Simulation summary

RPBE predicts that cubic CuBe (Pm-3m, No. 221) (under [111] uniaxial tensile stress) (remark: not checked against measurements; in r2SCAN an instability sets in before the peak) has an engineering strain at the peak of the tensile stress–strain curve of 25 %.
PBEsol on r2SCAN geometries gives amorphous ZrB2 with one added V atom (optimized from starting points in the largest free-volume pockets, avg. over sites) (remark: the same calculation in r2SCAN missed its lab check; a learned potential made the glass; other atoms move most in some hops; single hops understate the barrier to diffusion) a lowest barrier for a single hop of 2.16 eV and an insertion energy at the transition state of the easiest hop, with respect to bulk V of 2.25 eV.
r2SCAN+rVV10//rev-vdW-DF2 gives the reaction Ni(Me-amd)2* → Ni(Me-amd)* + Me-amd* on Al-terminated Ni2Al3(10-11) (Me-amd: N,N'-dimethylacetamidinate) (remark: the same calculation in rev-vdW-DF2 missed its lab check; no saddle, as the path falls straight to the products) a maximum energy along the proposed reaction path, relative to the adsorbed reactant of 0.10 eV and a maximum energy along the proposed reaction path, relative to the gas-phase reactant of -5.53 eV.
rev-vdW-DF2 gives the band of the O-H stretch of OH bonded to Ga and In (one mode per cell) at the reacting site after the step O-H* + O-SiH2(NEt2)* → (O)2SiH2* + HNEt2 (earlier: SiH2(NEt2)2 binds at O-H and loses NEt2 as HNEt2) on amorphous InGaZnO4 surface carrying 6.9 × 10¹⁴ OH/cm² (supercell cross-section 1.2 nm²) (remark: not checked against measurements; one small patch, and a learned potential made the glass; the product may have lower forms) an IIR per cell (E ⊥ surface) of 4.8 km/mol.
DFT-HSE06 predicts that a Si dangling bond (backed by three C) with added SH near the interface of SiO2 on the polar faces of 4H-SiC (model 3) (0.7 Å into the 4H-SiC from its (0001) silicon-face interface with SiO2 (interface 1)) (remark: one site in one model; the site was built around H, so may be tight; a lower structure may be missing; its depth differs with its charge; not checked against measurements) has a binding energy with respect to a gas-phase SH radical, positive when bound, with charge q = 0 before and after of 3.33 eV, a binding energy (positive if bound) relative to a free SH radical (Fermi level at the VBM of 4H-SiC) of 1.79 eV, a binding energy (positive if bound) relative to a free SH radical (Fermi level at mid-gap of 4H-SiC) of 3.33 eV and a binding energy (positive if bound) relative to a free SH radical (Fermi level at the CBM of 4H-SiC) of 3.03 eV.
DFT-r2SCAN gives cubic PtAl2 (Fm-3m, No. 225) (fluorite structure, (111)[11-2] shear, other stress components relaxed) (remark: past the first instability in r2SCAN) a strain perpendicular to the slip plane at a shear strain of 17.5% of -3.6 %, a strain perpendicular to the slip plane at a shear strain of 21% of -5.4 %, a strain perpendicular to the slip plane at a shear strain of 24.5% of -7.3 %, a strain perpendicular to the slip plane at a shear strain of 28% of -9.4 %, a strain perpendicular to the slip plane at a shear strain of 31.5% of -11.0 % and a strain perpendicular to the slip plane at a shear strain of 33% of -12.0 %.
r2SCAN on r2SCAN+rVV10 geometries gives the reaction S-S + NH3 → S-NH2 + H-S of one molecule with one S-S bond in GeS2 with an amorphous structure (mean value for 3 representative bonds) (remark: barely checked against measurements; a learned potential made the glass; probably about 0.2 eV too low, to judge by coupled cluster on molecules; many such bonds gave no path; at some sites it includes the molecule's move from another atom, where it may react more easily) a reaction barrier measured from the molecule's most stable state beside the bond of 2.21 eV.
r2SCAN+rVV10 gives the reaction Mg-O + HF → Mg-F + H-O of one molecule with one Mg-O bond in CaMgSi2O6 with an amorphous structure (at one 1.91 Å bond picked for a low product, with the attacked Mg bonded to 5 O, and the leaving O to 1 Si, 1 Mg and 1 Ca at angles of 98° and 123° to the bond) (remark: this method missed its lab check on reaction energies; a learned potential made the glass; other bonds change too; the search is unsure in glasses with a metal; the molecule falls apart with no barrier; the attacked bond doesn't fully break) a product-state energy with the free molecule plus empty glass as the zero of energy (negative = more stable) of -1.90 eV.
DFT-HSE06 gives the point defect Re_As in monoclinic As2Se3 (C2/m, No. 12) (Wyckoff position 4i, 6-fold coordinated by Se, average bond length 2.68 Å) (remark: spin-orbit coupling matters here, and is left out; less sure for a partly filled d or f shell; a charge may not be stable; this method missed its lab check) a (2+/+) double donor level above the valence band of 0.09 eV, a (2+/+) double donor level below the conduction band of 0.93 eV, a (−/2−) double acceptor level above the valence band of 0.98 eV and a (−/2−) double acceptor level below the conduction band of 0.05 eV.
HSE06 on r2SCAN+rVV10 geometries predicts that zinc-blende-type AlN alloyed with Mg and Zr at cation fractions of 25% and 25%, respectively (zero external stress, random alloy modelled by one Al24Mg12Zr12N48 SQS) (remark: not checked against measurements) has a relative energy with respect to the wurtzite phase of 40.3 meV per formula unit.
binary-encounter-Bethe (BEB) theory on Hartree-Fock orbitals with an ωB97M-V threshold gives gaseous Pt(CO)3(NMe3) (name: tricarbonyl(trimethylamine)platinum) (remark: not checked against measurements) an electron-impact ionization rate constant (Maxwellian EEDF, Te = 2 eV) of 6.7e-16 m³/s, an electron-impact ionization rate constant (Maxwellian EEDF, Te = 3 eV) of 4.5e-15 m³/s, an electron-impact ionization rate constant (Maxwellian EEDF, Te = 5 eV) of 2.7e-14 m³/s and an electron-impact ionization rate constant (Maxwellian EEDF, Te = 10 eV) of 1.5e-13 m³/s.
LAK on r2SCAN geometries gives a Zn atom (neighbours O at 1.98, 2.00 and 2.05 Å; H at 1.62 Å; nearest metal Zn at 3.00 Å; 1.62 Å from the defect) at an O vacancy with one H 2.9 Å away (charge -1; as H on metal; the missing O was bonded to 1 Ga and 2 Zn; the metals nearest to the vacant site are Ga at 1.5 Å, Zn at 1.7 Å, Zn at 1.8 Å, Zn at 2.7 Å and Ga at 3.3 Å) in amorphous In-Ga-Zn-O (In:Ga:Zn = 1:3:6) (remark: such values missed their lab check; a learned potential made the glass; metals trap two of the electrons, and in HSE06 such forms are almost never as stable as charge +1) a nuclear quadrupole coupling constant C_Q of ⁶⁷Zn of 18.3 MHz and an asymmetry parameter η of the electric field gradient tensor of 0.45.